Calculated properties

[harmonic transition-state theory on r2SCAN+rVV10//rev-vdW-DF2] formation of cyclo[C(CH2CH3)CH2CH2CH2CH]* and H* from cyclo[C(CH2CH3)CH2CH2CH2CH2]* on the Ru(0001) facet (remark: the same calculation in rev-vdW-DF2 missed its lab check on barriers; the saddle is mainly another motion than the bond's breaking): log10 of the forward rate coefficient in s⁻¹ at 200 °C = 10.9, log10 of the forward rate coefficient in s⁻¹ at 300 °C = 11.2, log10 of the forward rate coefficient in s⁻¹ at 400 °C = 11.5, 300 °C reverse rate constant per site at unit coverages, log10(k/s⁻¹) = 2.4
[harmonic transition-state theory on rev-vdW-DF2] CH2CH(CH2)O(a) → CH2CHCH2(a) + O(a) on the Rh(211) facet (remark: this method missed its lab check on barriers): log10 of the forward rate coefficient in s⁻¹ at 200 °C = 10.0, log10 of the forward rate coefficient in s⁻¹ at 300 °C = 10.6, log10 of the forward rate coefficient in s⁻¹ at 400 °C = 11.0, 300 °C reverse rate constant per site at unit coverages, log10(k/s⁻¹) = -3.3
[harmonic transition-state theory on r2SCAN+rVV10//rev-vdW-DF2] Mo(CO)(NO)* fragmentation step giving Mo(NO)* + CO* on an Mo(110) slab (remark: the same calculation in rev-vdW-DF2 missed its lab check on barriers): log10 of the forward rate coefficient in s⁻¹ at 200 °C = -1.5, log10 of the forward rate coefficient in s⁻¹ at 300 °C = 1.0, log10 of the forward rate coefficient in s⁻¹ at 400 °C = 2.7
[harmonic transition-state theory on rev-vdW-DF2] reaction Si(CH3)2(N(C(CH3)(NCH3))(CH3))* → Me-amd* + Si(CH3)2* on Ir(111), Me-amd: N,N'-dimethylacetamidinate (remark: this method missed its lab check on barriers): log10 of the forward rate coefficient in s⁻¹ at 200 °C = 10.2, log10 of the forward rate coefficient in s⁻¹ at 300 °C = 10.7, log10 of the forward rate coefficient in s⁻¹ at 400 °C = 11.1, 300 °C reverse rate constant per site at unit coverages, log10(k/s⁻¹) = 4.8
[harmonic transition-state theory on rev-vdW-DF2] PF(a) → F(a) + P(a) step on a hexagonal MoSi2(10-11) slab terminated by Si (remark: this method missed its lab check on barriers): log10 of the forward rate coefficient in s⁻¹ at 200 °C = 8.3, log10 of the forward rate coefficient in s⁻¹ at 300 °C = 9.1, log10 of the forward rate coefficient in s⁻¹ at 400 °C = 9.7, 300 °C reverse rate constant per site at unit coverages, log10(k/s⁻¹) = -2.7
[harmonic transition-state theory on r2SCAN+rVV10//rev-vdW-DF2] decomposition of surface-bound SiI2CH3 to surface-bound CH3 and SiI2 on silicon-terminated TaSi2(10-12) (remark: the same calculation in rev-vdW-DF2 missed its lab check on barriers): log10 of the forward rate coefficient in s⁻¹ at 200 °C = 1.8, log10 of the forward rate coefficient in s⁻¹ at 300 °C = 3.6, log10 of the forward rate coefficient in s⁻¹ at 400 °C = 5.0, 300 °C reverse rate constant per site at unit coverages, log10(k/s⁻¹) = 4.1
[harmonic transition-state theory on r2SCAN+rVV10//rev-vdW-DF2] C2H6(a) → C2H5(a) + H(a) on the Pt(111) facet (remark: the same calculation in rev-vdW-DF2 missed its lab check on barriers): log10 of the forward rate coefficient in s⁻¹ at 200 °C = 7.4, log10 of the forward rate coefficient in s⁻¹ at 300 °C = 8.2, log10 of the forward rate coefficient in s⁻¹ at 400 °C = 8.7, 300 °C reverse rate constant per site at unit coverages, log10(k/s⁻¹) = 5.4, log10 of the probability of reaction per surface impingement from the gas at 300 °C = -2.6
[harmonic transition-state theory on r2SCAN+rVV10//rev-vdW-DF2] decomposition of surface-bound AlH(CH3)2Cl to surface-bound AlH(CH3)Cl and CH3 on aluminum-terminated Al3Ti(110) (remark: the same calculation in rev-vdW-DF2 missed its lab check on barriers; the saddle is mainly another motion than the bond's breaking): log10 of the forward rate coefficient in s⁻¹ at 200 °C = 9.3, log10 of the forward rate coefficient in s⁻¹ at 300 °C = 9.8, log10 of the forward rate coefficient in s⁻¹ at 400 °C = 10.2, 300 °C reverse rate constant per site at unit coverages, log10(k/s⁻¹) = 8.7
[harmonic transition-state theory on optB88-vdW//rev-vdW-DF2] surface dissociation step Al(C2H5)Cl2* + * → Al(C2H5)Cl* + Cl* on Al/Co-terminated CoAl(110) (remark: the same calculation in rev-vdW-DF2 missed its lab check on barriers; the saddle is mainly another motion than the bond's breaking): log10 of the forward rate coefficient in s⁻¹ at 200 °C = 12.2, log10 of the forward rate coefficient in s⁻¹ at 300 °C = 12.2, log10 of the forward rate coefficient in s⁻¹ at 400 °C = 12.2, 300 °C reverse rate constant per site at unit coverages, log10(k/s⁻¹) = 9.5, log10 of the probability of reaction per surface impingement from the gas at 300 °C = 0.0
[harmonic transition-state theory on rev-vdW-DF2] reaction Co(acac)3* + H* → Co(acac)2* + Hacac* on Co/Si-terminated CoSi(100), Hacac: acetylacetone (enol), acac: acetylacetonate (remark: this method missed its lab check on barriers; the saddle is only one stage's, and another may be higher; DFT didn't follow the whole path): log10 of the site-normalized forward rate constant in s⁻¹ at unit coverages, 200 °C = 3.6, log10 of the site-normalized forward rate constant in s⁻¹ at unit coverages, 300 °C = 5.3, log10 of the site-normalized forward rate constant in s⁻¹ at unit coverages, 400 °C = 6.5, 300 °C reverse rate constant per site at unit coverages, log10(k/s⁻¹) = -6.6
[harmonic transition-state theory on r2SCAN+rVV10//rev-vdW-DF2] the reaction Ta(CH3)2(NH3)Cl2* → Ta(CH3)2(NH2)Cl2* + H* on N-terminated ε-TaN(10-11) (remark: the same calculation in rev-vdW-DF2 missed its lab check on barriers; further bonds break past the saddle): log10 of the forward rate coefficient in s⁻¹ at 200 °C = 4.0, log10 of the forward rate coefficient in s⁻¹ at 300 °C = 5.5, log10 of the forward rate coefficient in s⁻¹ at 400 °C = 6.6, 300 °C reverse rate constant per site at unit coverages, log10(k/s⁻¹) = -4.4
[harmonic transition-state theory on rev-vdW-DF2] reaction Ti(N(CH3)2)2Cl2* + SiI3* → Ti(N(CH3)2)2Cl* + SiClI3* on Si-terminated C54-TiSi2(111) (remark: this method missed its lab check on barriers; a lower path, on which other bonds change too, may exist; further bonds break past the saddle): log10 of the site-normalized forward rate constant in s⁻¹ at unit coverages, 200 °C = -4.7, log10 of the site-normalized forward rate constant in s⁻¹ at unit coverages, 300 °C = -1.6, log10 of the site-normalized forward rate constant in s⁻¹ at unit coverages, 400 °C = 0.6, 300 °C reverse rate constant per site at unit coverages, log10(k/s⁻¹) = 10.2
[harmonic transition-state theory on rev-vdW-DF2] the reaction HCl* → Cl* + H* on Si-terminated tetragonal WSi2(112) (remark: this method missed its lab check on barriers): log10 of the forward rate coefficient in s⁻¹ at 200 °C = 10.3, log10 of the forward rate coefficient in s⁻¹ at 300 °C = 10.5, log10 of the forward rate coefficient in s⁻¹ at 400 °C = 10.7, 300 °C reverse rate constant per site at unit coverages, log10(k/s⁻¹) = -4.3, log10 of the probability of reaction per surface impingement from the gas at 300 °C = -1.4
[harmonic transition-state theory on optB88-vdW//rev-vdW-DF2] SiCl(CH3)2* fragmentation step giving SiClCH3* + CH3* on an Cu(111) slab (remark: the same calculation in rev-vdW-DF2 missed its lab check on barriers): log10 of the forward rate coefficient in s⁻¹ at 200 °C = -0.3, log10 of the forward rate coefficient in s⁻¹ at 300 °C = 1.9, log10 of the forward rate coefficient in s⁻¹ at 400 °C = 3.5, 300 °C reverse rate constant per site at unit coverages, log10(k/s⁻¹) = 9.5
[harmonic transition-state theory on r2SCAN+rVV10//rev-vdW-DF2] Ni(cyclo-CCHCHCHCH)(NO)* → Ni(NO)* + cyclo-CCHCHCHCH* on Ni(111) (remark: the same calculation in rev-vdW-DF2 missed its lab check on barriers; a ligand is bound by another atom than usual; close to its periodic image, so may depend on the cell's size): log10 of the forward rate coefficient in s⁻¹ at 200 °C = 0.6, log10 of the forward rate coefficient in s⁻¹ at 300 °C = 2.7, log10 of the forward rate coefficient in s⁻¹ at 400 °C = 4.2, 300 °C reverse rate constant per site at unit coverages, log10(k/s⁻¹) = 11.8
[harmonic transition-state theory on r2SCAN+rVV10//rev-vdW-DF2] reaction Ni(CH3N(CH3)CH2C(CH3)O)(dmap)* → Ni(dmap)* + CH3N(CH3)CH2C(CH3)O* on Ni-terminated δ-Ni2Si(100) (axes b < a < c), dmap: 1-dimethylamino-2-propoxide (remark: the same calculation in rev-vdW-DF2 missed its lab check on barriers; the surface itself rearranges; the barrier may be too low, as DFT didn't follow the whole path; the barrier may be far too high, as the path may not begin at the reactant's lowest pose): log10 of the forward rate coefficient in s⁻¹ at 200 °C = 4.1, log10 of the forward rate coefficient in s⁻¹ at 300 °C = 5.6, log10 of the forward rate coefficient in s⁻¹ at 400 °C = 6.7, 300 °C reverse rate constant per site at unit coverages, log10(k/s⁻¹) = 0.8
[harmonic transition-state theory on optB88-vdW//rev-vdW-DF2] the reaction Al(N(CH3)2)2(Cp)* → Al(N(CH3)2)2* + (Cp)* on Al-terminated γ-TiAl(110) (remark: the same calculation in rev-vdW-DF2 missed its lab check on barriers): log10 of the forward rate coefficient in s⁻¹ at 200 °C = 10.0, log10 of the forward rate coefficient in s⁻¹ at 300 °C = 10.5, log10 of the forward rate coefficient in s⁻¹ at 400 °C = 10.9, 300 °C reverse rate constant per site at unit coverages, log10(k/s⁻¹) = 6.8, log10 of the probability of reaction per surface impingement from the gas at 300 °C = 0.0
[harmonic transition-state theory on rev-vdW-DF2] surface dissociation step Ti(NH)F* + * → TiNF* + H* on N/Ti-terminated TiN(100) (remark: this method missed its lab check on barriers; the barrier may be too low, as DFT didn't follow the whole path): log10 of the forward rate coefficient in s⁻¹ at 200 °C = 2.9, log10 of the forward rate coefficient in s⁻¹ at 300 °C = 4.6, log10 of the forward rate coefficient in s⁻¹ at 400 °C = 5.8, 300 °C reverse rate constant per site at unit coverages, log10(k/s⁻¹) = 12.9
[harmonic transition-state theory on RPBE//rev-vdW-DF2] surface dissociation step CH2CH* + * → C2H2* + H* on Al/Rh-terminated RhAl(110): log10 of the forward rate coefficient in s⁻¹ at 200 °C = 5.5, log10 of the forward rate coefficient in s⁻¹ at 300 °C = 6.8, log10 of the forward rate coefficient in s⁻¹ at 400 °C = 7.7, 300 °C reverse rate constant per site at unit coverages, log10(k/s⁻¹) = 3.4
[harmonic transition-state theory on RPBE//rev-vdW-DF2] step in which adsorbed MoCl4 and adsorbed SiCl3 react to give adsorbed MoCl3 and adsorbed SiCl4 on Si-terminated Mo3Si(110) (remark: further bonds break past the saddle): log10 of the site-normalized forward rate constant in s⁻¹ at unit coverages, 200 °C = -1.9, log10 of the site-normalized forward rate constant in s⁻¹ at unit coverages, 300 °C = 0.7, log10 of the site-normalized forward rate constant in s⁻¹ at unit coverages, 400 °C = 2.5, 300 °C reverse rate constant per site at unit coverages, log10(k/s⁻¹) = 2.9
[harmonic transition-state theory on optB88-vdW//rev-vdW-DF2] reaction cyclo[C(CH2CH3)(Si)CHCHCHCH]* → (EtCp)* + Si* on Ru/Si-terminated CsCl-type RuSi(110) (remark: the same calculation in rev-vdW-DF2 missed its lab check on barriers): log10 of the forward rate coefficient in s⁻¹ at 200 °C = 8.3, log10 of the forward rate coefficient in s⁻¹ at 300 °C = 9.3, log10 of the forward rate coefficient in s⁻¹ at 400 °C = 10.0, 300 °C reverse rate constant per site at unit coverages, log10(k/s⁻¹) = 9.5
[harmonic transition-state theory on RPBE//rev-vdW-DF2] SiFN(CH3)2* → SiN(CH3)2* + F* on the Si-terminated NbSi2(10-12) surface: log10 of the forward rate coefficient in s⁻¹ at 200 °C = 5.8, log10 of the forward rate coefficient in s⁻¹ at 300 °C = 7.3, log10 of the forward rate coefficient in s⁻¹ at 400 °C = 8.3, 300 °C reverse rate constant per site at unit coverages, log10(k/s⁻¹) = 3.7
[harmonic transition-state theory on rev-vdW-DF2] surface dissociation step CH3CH(CH3)CH3* + * → CH3CH(CH2)CH3* + H* on Al/Ni-terminated NiAl(110) (remark: this method missed its lab check on barriers): log10 of the forward rate coefficient in s⁻¹ at 200 °C = -1.1, log10 of the forward rate coefficient in s⁻¹ at 300 °C = 1.2, log10 of the forward rate coefficient in s⁻¹ at 400 °C = 2.9, 300 °C reverse rate constant per site at unit coverages, log10(k/s⁻¹) = 7.3, log10 of the probability of reaction per surface impingement from the gas at 300 °C = -11.0
[harmonic transition-state theory on rev-vdW-DF2] reaction ScCp2Cl* → ScCpCl* + (Cp)* on Al/Sc-terminated Al3Sc(111) (remark: this method missed its lab check on barriers; DFT didn't follow the whole path): log10 of the forward rate coefficient in s⁻¹ at 200 °C = 10.4, log10 of the forward rate coefficient in s⁻¹ at 300 °C = 10.7, log10 of the forward rate coefficient in s⁻¹ at 400 °C = 11.0, 300 °C reverse rate constant per site at unit coverages, log10(k/s⁻¹) = 3.3, log10 of the probability of reaction per surface impingement from the gas at 300 °C = 0.0
[harmonic transition-state theory on rev-vdW-DF2] the reaction CH3CHCH* → CH3CCH* + H* on Si-terminated MnP-type RhSi(011) (axes b < a < c) (remark: this method missed its lab check on barriers): log10 of the forward rate coefficient in s⁻¹ at 200 °C = 3.0, log10 of the forward rate coefficient in s⁻¹ at 300 °C = 4.6, log10 of the forward rate coefficient in s⁻¹ at 400 °C = 5.7, 300 °C reverse rate constant per site at unit coverages, log10(k/s⁻¹) = 5.8
[harmonic transition-state theory on RPBE//rev-vdW-DF2] decomposition C2H5* → CH3CH* + H* over Si-terminated IrSi(011), indexed with b < a < c: log10 of the forward rate coefficient in s⁻¹ at 200 °C = 0.6, log10 of the forward rate coefficient in s⁻¹ at 300 °C = 2.6, log10 of the forward rate coefficient in s⁻¹ at 400 °C = 4.1, 300 °C reverse rate constant per site at unit coverages, log10(k/s⁻¹) = 9.0
[harmonic transition-state theory on optB88-vdW//rev-vdW-DF2] CH3CCH2* → CH2CCH2* + H* on the Si-terminated NiSi2(111) surface (remark: the same calculation in rev-vdW-DF2 missed its lab check on barriers): log10 of the forward rate coefficient in s⁻¹ at 200 °C = 2.4, log10 of the forward rate coefficient in s⁻¹ at 300 °C = 4.0, log10 of the forward rate coefficient in s⁻¹ at 400 °C = 5.1, 300 °C reverse rate constant per site at unit coverages, log10(k/s⁻¹) = 5.3
[harmonic transition-state theory on RPBE//rev-vdW-DF2] SiH3N(CH3)2(a) → SiH2N(CH3)2(a) + H(a) on the W(110) facet (remark: it probably has a faster way to split): log10 of the forward rate coefficient in s⁻¹ at 200 °C = 12.5, log10 of the forward rate coefficient in s⁻¹ at 300 °C = 12.6, log10 of the forward rate coefficient in s⁻¹ at 400 °C = 12.7, 300 °C reverse rate constant per site at unit coverages, log10(k/s⁻¹) = 9.8, log10 of the probability of reaction per surface impingement from the gas at 300 °C = 0.0
[harmonic transition-state theory on RPBE//rev-vdW-DF2] decomposition of surface-bound Ta(CH3)Br4 to surface-bound TaBr4 and CH3 on aluminum-terminated Al3Ta(110): log10 of the forward rate coefficient in s⁻¹ at 200 °C = 8.6, log10 of the forward rate coefficient in s⁻¹ at 300 °C = 9.3, log10 of the forward rate coefficient in s⁻¹ at 400 °C = 9.7, 300 °C reverse rate constant per site at unit coverages, log10(k/s⁻¹) = -0.5
[harmonic transition-state theory on optB88-vdW//rev-vdW-DF2] reaction Al(CH3CH(CH2)CH3)3Cl* + Cu* → Al(CH3CH(CH2)CH3)2Cl* + Cu(CH3CH(CH2)CH3)* on Al-terminated θ-CuAl2(001) (remark: the same calculation in rev-vdW-DF2 missed its lab check on barriers; the surface itself rearranges; the saddle is only one stage's, and another may be higher; DFT didn't follow the whole path; the saddle is mainly another motion than the bond's breaking): log10 of the site-normalized forward rate constant in s⁻¹ at unit coverages, 200 °C = 7.8, log10 of the site-normalized forward rate constant in s⁻¹ at unit coverages, 300 °C = 8.8, log10 of the site-normalized forward rate constant in s⁻¹ at unit coverages, 400 °C = 9.5
[harmonic transition-state theory on RPBE//rev-vdW-DF2] the reaction CoCl2* → CoCl* + Cl* on Co/Si-terminated CoSi2(110) (remark: it probably has a faster way to split): log10 of the forward rate coefficient in s⁻¹ at 200 °C = 10.1, log10 of the forward rate coefficient in s⁻¹ at 300 °C = 10.7, log10 of the forward rate coefficient in s⁻¹ at 400 °C = 11.2, 300 °C reverse rate constant per site at unit coverages, log10(k/s⁻¹) = 3.5, log10 of the probability of reaction per surface impingement from the gas at 300 °C = 0.0